Calculated properties

DFT (PBEsol) run on Co1 Fe3 (C2/m), point defect Ni_Fe (site 2 of 3), 1 out of 24 finished: substitution energy = 0.37 eV
r2SCAN+rVV10 run on ε-FeSi (P2₁3), point defect Ag_Fe, 1 out of 32 finished: substitution energy = 1.88 eV
optPBE-vdW run on CdAs2 (I4122), Sc substituting for Cd, 1 in 8 (remark: doubtful: it includes the strain energy of another functional's geometry) finished: substitution energy = -0.92 eV
DFT (PBEsol) run on Ag3 Zr2 (I4/mmm), point defect Sc_Zr, 1 out of 10 finished: substitution energy = -0.21 eV
hybrid DFT (HSE06) run on Cu3PSe4 (Pmn21), Co substituting for Cu (site 2 of 2), 1 in 12 (remark: doubtful: it includes the strain energy of another functional's geometry) finished: substitution energy = -0.05 eV
DFT (PBEsol) run on In3AlAs4 (Pm), Zn substituting for Al (site 1 of 2), 1 in 4 (remark: doubtful) finished: substitution energy = 0.88 eV
DFT (PBEsol) run on Mo1 Nb2 S8 Ta1 (P1), point defect Sb_Nb (site 2 of 2), 1 out of 4 (remark: doubtful: it includes the strain energy of another functional's geometry) finished: substitution energy = 5.18 eV
BEEF-vdW run on Ge1 Mg2 N4 Si1 (Pmn2₁), point defect Fe_Si, 1 out of 4 finished: substitution energy = 4.54 eV